| compound | space group | case | theory | result |
|---|---|---|---|---|
| orthorhombic MoAu2 | No. 71 | - | PBEsol+DMFT | largest long-lived d-shell local moment in the paramagnetic state 0.607 Bohr magnetons; largest unscreened (instantaneous) d-shell local moment 1.945 Bohr magnetons; mass enhancement m*/m 1.397 |
| orthorhombic Mn3Co2PtCu2 | No. 42 | - | PBEsol+DMFT | largest long-lived d-shell local moment in the paramagnetic state 3.311 Bohr magnetons; largest unscreened (instantaneous) d-shell local moment 3.518 Bohr magnetons |
| monoclinic CoFe | No. 12 | +1.5% biaxial strain in the (001) plane | PBEsol+DMFT | largest long-lived d-shell local moment in the paramagnetic state 0.725 Bohr magnetons; largest unscreened (instantaneous) d-shell local moment 1.972 Bohr magnetons; mass enhancement m*/m 1.805 |
| tetragonal CaCoSn2 | No. 129 | at 6 GPa | PBEsol+DMFT | largest long-lived d-shell local moment in the paramagnetic state 0.267 Bohr magnetons; largest unscreened (instantaneous) d-shell local moment 1.401 Bohr magnetons; mass enhancement m*/m 1.308 |
| cubic NbNi7 | No. 225 | - | PBEsol+DMFT | largest long-lived d-shell local moment in the paramagnetic state 0.356 Bohr magnetons; largest unscreened (instantaneous) d-shell local moment 1.743 Bohr magnetons; mass enhancement m*/m 1.778 |
| trigonal Mn2Pt | No. 164 | at 20 GPa | PBEsol+DMFT | largest long-lived d-shell local moment in the paramagnetic state 3.310 Bohr magnetons; largest unscreened (instantaneous) d-shell local moment 3.516 Bohr magnetons |
| orthorhombic Fe3CoNi8 | No. 65 | +1% biaxial strain in the (001) plane | PBEsol+DMFT | largest long-lived d-shell local moment in the paramagnetic state 2.473 Bohr magnetons; largest unscreened (instantaneous) d-shell local moment 2.713 Bohr magnetons |
| SrMnSO6 | P312 | - | PBEsol+DMFT | largest long-lived d-shell local moment in the paramagnetic state 2.954 Bohr magnetons; largest unscreened (instantaneous) d-shell local moment 3.158 Bohr magnetons |
| tetragonal Mo2Au | No. 139 | on the lattice of Ta2Au | PBEsol+DMFT | largest long-lived d-shell local moment in the paramagnetic state 0.190 Bohr magnetons; largest unscreened (instantaneous) d-shell local moment 1.821 Bohr magnetons; mass enhancement m*/m 1.167 |
| hexagonal TiPd7 | No. 187 | - | PBEsol+DMFT | largest long-lived d-shell local moment in the paramagnetic state 0.085 Bohr magnetons; largest unscreened (instantaneous) d-shell local moment 1.574 Bohr magnetons; mass enhancement m*/m 1.111 |
| monoclinic Pt2Pd2Ni5 | No. 12 | - | PBEsol+DMFT | largest long-lived d-shell local moment in the paramagnetic state 0.425 Bohr magnetons; largest unscreened (instantaneous) d-shell local moment 1.057 Bohr magnetons; mass enhancement m*/m 2.021 |
| orthorhombic CrAg3Te4 | No. 46 | - | PBEsol+DMFT | largest long-lived d-shell local moment in the paramagnetic state 3.634 Bohr magnetons; largest unscreened (instantaneous) d-shell local moment 3.860 Bohr magnetons |